Q: What does DFT (r2SCAN) give for the (110) surface of WPd5Cu4 [P4/mmm] (7.9 Å film)?
A: The density of states within about 0.2 eV of the Fermi level is 0.662 states/eV per atom.

Task: estimate the optPBE-vdW result for A15 Mo3Pt [No. 223].
Answer: density of states within about 0.4 eV of the Fermi level 0.978 states/eV per atom

Task: estimate the r²SCAN+SOC result for a Zr_La center in Th3P4-type La3Se4 (1-in-12 replacement).
Answer: density of states within about 0.4 eV of the Fermi level 0.541 states/eV per atom

Q: What does r²SCAN+D3(BJ) give for CsNaPH (11-20) [No. 156] (thickness t = 5.1 Å)?
A: The surface energy is 0.37 J/m2.

Task: estimate the WC result for FeCo5Ni2 [No. 139].
Answer: net moment 1.52 μB/atom

Task: estimate the TASK result for CuNiO2 (100) [No. 12] (thickness t = 7.2 Å).
Answer: density of states within about 0.2 eV of the Fermi level 0.319 states/eV per atom, spin polarisation near the Fermi level -33.49 % and largest spin moment on one atom 1.655 μB

Q: What does hybrid DFT (HSE06) give for Zn2BiSbN4 [Pmn21]?
A: The calculated band gap is 1.63 eV.

Task: estimate the r²SCAN+D3(BJ)-ATM+SOC result for a neutral Cu vacancy in BaCuN [P42/mmc] (24-atom cell, from the pure elements).
Answer: defect formation energy 1.08 eV

Q: What does MACE-MPA-0 (machine-learned potential) give for MnFe2Ni3 [No. 12]?
A: The shear modulus (Hill average) is 79.95 GPa, the Young's modulus (Hill average) is 204.1 GPa, the Poisson's ratio (Hill average) is 0.277, the longitudinal speed of sound in a polycrystal is 5.588 km/s, the transverse speed of sound in a polycrystal is 3.106 km/s and the elastic Debye temperature is 457.0 K.

Q: What does hybrid DFT (HSE06) give for NbW2Pt2Si6 [No. 8]?
A: The calculated band gap is 0.00 eV.

Q: What does r²SCAN+SOC give for Pd5Au [C2/m]?
A: The density of states within about 0.2 eV of the Fermi level is 1.673 states/eV per atom.

Q: What does PET-OMat-S (machine-learned potential) give for NbRu5 [No. 65]?
A: The shear modulus (Hill average) is 118.5 GPa, the Young's modulus (Hill average) is 308.1 GPa, the Poisson's ratio (Hill average) is 0.300, the longitudinal speed of sound in a polycrystal is 6.044 km/s, the transverse speed of sound in a polycrystal is 3.229 km/s and the elastic Debye temperature is 439.6 K.

Task: estimate the DFT (PBEsol) result for Zr2Ti2N3 (001) [No. 12] (thickness t = 5.1 Å).
Answer: surface energy 2.23 J/m2

Task: estimate the BEEF-vdW result for La3Cu (100) [No. 44] (thickness t = 9.0 Å).
Answer: work function 3.08 eV

Q: What does HISS give for a neutral In vacancy in CuIn4AlO8 [F-43m] (28-atom cell)?
A: The net spin moment of the cell is 3 μB and the largest spin moment on one atom is 0.973 μB.

Q: What does hybrid DFT (HSE06) give for a Br_Se center (4-fold site) in Chevrel-phase Mo6BiSe8 (1-in-16 replacement) (remark: doubtful: it includes the strain energy of another functional's geometry)?
A: The substitution energy is -0.09 eV.

Task: estimate the DFT (PBEsol) result for Au4InSnSb2 (100) [No. 139] (thickness t = 5.6 Å) (remark: doubtful).
Answer: density of states within about 0.2 eV of the Fermi level 0.567 states/eV per atom

Task: estimate the hybrid DFT (HSE06) result for MnPt2Zn8 (010) [No. 71] (thickness t = 10.5 Å) (remark: not the ground state; doubtful).
Answer: spin polarisation near the Fermi level 0.77 %

Q: What does rev-vdW-DF2 give for CuAg3Al3 [No. 146]?
A: The density of states within about 0.4 eV of the Fermi level is 0.312 states/eV per atom.

Q: What does DFT (r2SCAN) give for FrLuSe2 [No. 166]?
A: The mean electron mass is 0.42 m_e.

Q: What does MACE-MPA-0+D3(BJ) (machine-learned potential) give for TiSiO4 (001) [No. 113] (thickness t = 5.7 Å)?
A: The surface energy is 0.96 J/m2.

Task: estimate the DFT (PBEsol) result for CaPdGa2Si [No. 5].
Answer: volume 17.8 Å³/atom

Q: What does DFT (r2SCAN) give for an Al_Co center in L10 CoPt (1-in-16 replacement)?
A: The lattice constant a is 2.690 Å, the lattice constant c is 3.715 Å, the mean distance from the doped site to its 12 nearest neighbours is 2.689 Å and the change in volume per atom is 0.730 %.

Task: estimate the DFT (r2SCAN) result for Lu2Cu2Co2As3P [No. 5].
Answer: volume 15.3 Å³/atom

Q: What does DFT (PBEsol) give for K4Sr3CdBi4 [No. 121]?
A: The energy of formation is -0.58 eV/atom.

Q: What does MS2 give for ZrSnGe2Si4O16 [No. 8]?
A: The mean electron mass is 0.44 m_e.

Task: estimate the MACE-MPA-0 (machine-learned potential) result for an Ir_Zn center in sphalerite ZnSe (1-in-16 replacement).
Answer: substitution energy 3.23 eV

Task: estimate the DFT (r2SCAN) result for an Al_In center (14-fold site) in LaY2In3 [No. 123] (1-in-12 replacement).
Answer: substitution energy 0.43 eV

Task: estimate the r²SCAN+D3(BJ)-ATM result for Cd substituting for V in D022 VAl3 [I4/mmm] (1 in 9).
Answer: density of states within about 0.4 eV of the Fermi level 0.289 states/eV per atom

Task: estimate the DFT (r2SCAN) result for a neutral V_In center in Nb4InGaC2 [No. 187] (32 atoms per supercell).
Answer: mean outward shift of the defect site's first shell of neighbours -0.011 Å and largest shift of a host atom 0.085 Å

Task: estimate the N12 result for Zn8S6TeSe [No. 6] (remark: doubtful: it includes the strain energy of another functional's geometry).
Answer: energy of mixing from Zn4S3Te and Zn4S3Se in the R3m structure 1.559 meV/atom

Task: estimate the PET-MAD-S 1.6 (machine-learned potential) result for Sr2Ga2Ge [No. 12] (remark: without LO-TO splitting).
Answer: top optical phonon 269 cm-1